Simulation summary

Calculations on the Ca-Pd-Ga compound Ca4Pd3Ga (space group Pmm2) with DFT (r2SCAN) yield a reflectance (450 nm) of 49 %, a reflectance (550 nm) of 59 %, a reflectance (633 nm) of 60 % and a reflectance (650 nm) of 60 %.
Calculations on the Ba-Mg-Ag-In compound Ba2MgAg3In4 (space group P-4m2) with DFT (r2SCAN) yield a states at the Fermi level per eV per atom of its element (Ba 5d) of 0.76, a states at the Fermi level per eV per atom of its element (Ag 4d) of 0.064, a states at the Fermi level per eV per atom of its element (In 5s) of 0.050 and a states at the Fermi level per eV per atom of its element (In 5p) of 0.91.
With r2SCAN+U, we obtain for LiNi(CO3)(SO4) (space group P21) a hole mass (along b) of 1.6 m_e and a hole mass (along a) of 14 m_e.
With DFT (r2SCAN), we obtain for the Sr-Ag-Sn compound SrAg5Sn7 (space group Imm2) a formation energy of -0.02 eV/atom.
Calculations on Sr4GaON3 (space group Pbca) with r2SCAN+SOC yield a valence spin splitting of 0.00 meV, a valence spin splitting coefficient α of 0.00 eV Å, a conduction spin splitting of 0.00 meV and a conduction spin splitting coefficient α of 0.00 eV Å.
With r2SCAN+U, we obtain for the manganese indium fluoride MnInF3 (space group Ama2) a largest spin moment within a sphere of 4.09 μB and a best other order less best altermagnet of -7.5 meV per magnetic atom.
Calculations on ZnScRhO4 (space group Imma) with DFT (r2SCAN) yield a distance to the next valence band of 0.08 eV.
Calculations on CsTa(AsO4)2 (space group C2/m) with DFT (r2SCAN) yield a volume of 18.0 Å³/atom.
Calculations on the V-Mo-Ru compound V4MoRu (space group P4/mmm) with DFT (r2SCAN) yield a wavelength (dip in reflectance) of 500 nm and a reflectance (dip in reflectance) of 59 %.
With hybrid DFT (HSE06), we obtain for C8H12N2O2 (space group P21/c) a calculated least direct gap of 3.50 eV and a calculated band gap with spin-orbit coupling of 3.40 eV.
With DFT (r2SCAN), we obtain for LaRhIn (space group P21/m) a mean Bader basin volume (La) of 22.5 Å³, a mean Bader basin volume (Rh) of 24.9 Å³ and a mean Bader basin volume (In) of 22.3 Å³.
With DFT (r2SCAN), we obtain for the Sc-Ru-Rh-Ga compound ScRuRhGa (space group F-43m) a states at the Fermi level of 0.61 per eV per atom.
Calculations on the mercury indium zirconium bromide HgIn2ZrBr6 (space group R3) with r2SCAN+rVV10 yield an electrons per atom (filled shells, Br 4p) of 5.3 and a band centre from the valence band top (filled shells, Br 4p) of -2.62 eV.
Calculations on the praseodymium chromium boride PrCr2B6 (space group Immm) with DFT (r2SCAN) yield a largest spin moment within a sphere without 4f moments of 1.18 μB.
With DFT (r2SCAN), we obtain for the Y-Ir-Zn compound Y3Ir2Zn (space group P4/mmm) a width of hyperbolic range of 0.25 eV and a mean interband ε2 from 800 to 2500 nm of 30.
Calculations on Na5OsO4N (space group Cmcm) with r2SCAN shifted to the HSE06 gap yield a calculated onset above band gap of 0.25 eV, an onset of direct absorption at 10 per μm of 5.16 eV, a direct absorption at 589 nm of 0.00 per μm and an efficiency of an ideal solar cell 0.5 μm thick by direct absorption of 7.1 %.
With DFT (r2SCAN), we obtain for Ti3C2Bi (space group P63/mmc) a nearest neighbours (Ti–C) of 2.10 Å and a nearest neighbours (Ti–Bi) of 3.05 Å.
Calculations on NiFe2V3(PO4)6 (space group P1) with r2SCAN+U yield a distance to the next valence band of its spin of 0.54 eV and a distance to the valence top of the other spin of 0.47 eV.
Calculations on CuFe5(PO4)6 (space group R3) with r2SCAN+U shifted to the HSE06 gap yield a calculated onset above band gap of 0.02 eV, an onset of direct absorption at 10 per μm of 2.19 eV, a direct absorption at 589 nm of 0.00 per μm and an efficiency of an ideal solar cell 0.5 μm thick by direct absorption of 19.6 %.
With r2SCAN shifted to the HSE06 gap+SOC, we obtain for Cs3RbMg2Pb2 (space group Pm) a refractive index at 589 nm (at 52° from a) of 2.73, a refractive index at 589 nm (along b) of 2.94 and a refractive index at 589 nm (at 36° from c) of 2.34.
With DFT (r2SCAN), we obtain for the Ho-Au-Al compound HoAuAl (space group Pnma) a mean Bader basin volume (Ho) of 16.5 Å³, a mean Bader basin volume (Au) of 33.6 Å³ and a mean Bader basin volume (Al) of 11.0 Å³.
Calculations on the La-Mg-Ni compound LaMg3Ni2 (space group C2/m) with DFT (r2SCAN) yield a states at the Fermi level per eV per atom of its element (La 5d) of 0.78, a states at the Fermi level per eV per atom of its element (La 4f) of 0.083 and a states at the Fermi level per eV per atom of its element (Ni 3d) of 0.37.
With DFT (r2SCAN), we obtain for the tin arsenide SnAs3 (space group R-3m) a bulk modulus of 44 GPa.
Calculations on C14H12BNO8 (space group P-1) with r2SCAN+rVV10 yield a formation energy of -0.57 eV/atom.
Calculations on the Ca-Rh-Pt compound Ca8Rh3Pt2 (space group Cmmm) with DFT (r2SCAN) yield a resistivity times mean free path along worst axis of 32.0 ×10⁻¹⁶ Ω m².
Calculations on the Sc-Pd-In compound Sc6Pd2In (space group Immm) with DFT (r2SCAN) yield an interband ε2 (0.5 eV) of 67, an interband ε2 (0.75 eV) of 44, an interband ε2 (1 eV) of 39, an interband ε2 (1.25 eV) of 33, an interband ε2 (1.5 eV) of 27 and an interband ε2 (2 eV) of 17.
With DFT (r2SCAN), we obtain for the zirconium palladium germanide Zr4PdGe (space group P4/mcc) an electrons per atom (filled shells, Ge 4p) of 3.0 and a band centre from the Fermi level (filled shells, Ge 4p) of -3.02 eV.
With DFT (r2SCAN), we obtain for the magnesium nickel phosphide MgNiP (space group Pnma) a mean Bader basin volume (Mg) of 5.4 Å³, a mean Bader basin volume (Ni) of 13.6 Å³ and a mean Bader basin volume (P) of 21.3 Å³.
With r2SCAN+rVV10, we obtain for K2TcBrCl5 (space group I4mm) a volume of 26.4 Å³/atom.
Calculations on Ca2MgPd4Sb3 (space group P-4m2) with DFT (r2SCAN) yield an interband ε2 (3 eV) of 8.4 and an interband ε2 (5 eV) of 5.8.
Calculations on Hf4C2S (space group R-3m) with DFT (r2SCAN) yield a width of hyperbolic range of 0.00 eV and a mean interband ε2 from 800 to 2500 nm of 25.
With r2SCAN+rVV10 shifted to the HSE06 gap, we obtain for C4H7O2N (space group P21) a refractive index at 589 nm (along b) of 1.55, a refractive index at 589 nm (at 51° from c) of 1.61 and a refractive index at 589 nm (at 24° from a) of 1.66.